DFT results

* InGaZnO4 [P2/m], zinc-on-indium antisite (Zn(In)), Ga and Zn ordered in rows, charge +1, spin 1, on the In site with 6 O at a mean 2.19 Å, about Cs symmetry, nucleus: Ga with 5 O at 1.87 to 2.16 Å, 3.92 Å from the atom with the most spin: PBEsol on HSE06 geometries e²qQ/h for ⁶⁹Ga -6.61 MHz, integrated spin magnetization in the atom's Voronoi volume -0.001 electrons